Calculated properties

We ran PBEsol on hcp Al (space group P63/mmc) (-0.8% uniaxial strain along [0001]) and found that its density of states within about 0.2 eV of the Fermi level is 0.409 states/eV per atom, its mean Fermi velocity is 15.03 10⁵ m/s, its energy relative to the unstrained cell is 0.371 meV/atom and its uniaxial stress, positive in tension is -1.109 GPa.
We ran rMS-RPBEl on Ta4W (space group R-3m) and found that its density of states within about 0.2 eV of the Fermi level is 1.034 states/eV per atom.
When Heusler NbNi2Ga is calculated with HSE06, the density of states within about 0.2 eV of the Fermi level is 0.365 states/eV per atom and the mean Fermi velocity is 4.939 10⁵ m/s.
When anti-CdI2-type dititanium oxide is calculated with PBEsol, the density of states within about 0.2 eV of the Fermi level is 0.363 states/eV per atom, the mean Fermi velocity is 3.699 10⁵ m/s, the shear modulus (Hill average) is 112.0 GPa, the Young's modulus (Hill average) is 282.5 GPa, the elastic constant C11 is 354.5 GPa and the elastic constant C12 is 92.82 GPa.
We ran optB86b-vdW on AuIn2 (space group I4/mcm) and found that its density of states within about 0.2 eV of the Fermi level is 0.374 states/eV per atom.
When TaVPt6 (space group Cmmm) (+1.6% isotropic strain within the (001) plane) is calculated with PBEsol, the density of states within about 0.2 eV of the Fermi level is 0.624 states/eV per atom, the spin polarisation near the Fermi level is 18.98 %, the largest spin moment on one atom is 0.737 μB, the energy relative to the unstrained cell is 12.49 meV/atom and the mean in-plane stress, positive in tension is 8.126 GPa.
We ran LDA on MoSbBi (space group I4/mmm) (at 4 GPa) (remark: doubtful) and found that its density of states within about 0.2 eV of the Fermi level is 0.573 states/eV per atom.
When RhPt3 (space group Pm-3m) is calculated with SCAN+rVV10, the density of states within about 0.2 eV of the Fermi level is 1.584 states/eV per atom and the mean Fermi velocity is 3.896 10⁵ m/s.
When MgIrZn (space group Amm2) is calculated with LDA, the density of states within about 0.2 eV of the Fermi level is 0.250 states/eV per atom.
We ran HSE06 on HfTaB2 (space group Amm2) and found that its density of states within about 0.2 eV of the Fermi level is 0.251 states/eV per atom and its mean Fermi velocity is 6.958 10⁵ m/s.
We ran AM05 on LaPdGeC (space group P4/nmm) and found that its density of states within about 0.2 eV of the Fermi level is 0.397 states/eV per atom.
We ran rev-vdW-DF2 on AgTaWMo (space group Pm) and found that its density of states within about 0.2 eV of the Fermi level is 0.817 states/eV per atom and its mean Fermi velocity is 3.420 10⁵ m/s.
We ran HSE06 on Ti2GeN (space group R-3m) and found that its density of states within about 0.2 eV of the Fermi level is 0.455 states/eV per atom and its mean Fermi velocity is 5.394 10⁵ m/s.
When Ti3Mn (space group Immm) is calculated with BEEF-vdW, the density of states within about 0.2 eV of the Fermi level is 0.959 states/eV per atom and the mean Fermi velocity is 2.634 10⁵ m/s.
When TiPtZn (space group Cmcm) (constrained to the HfPtZn lattice) is calculated with rMS-RPBEl, the density of states within about 0.2 eV of the Fermi level is 0.609 states/eV per atom.
We ran LDA on TiHfSSe3 (space group P3m1) and found that its density of states within about 0.2 eV of the Fermi level is 0.177 states/eV per atom.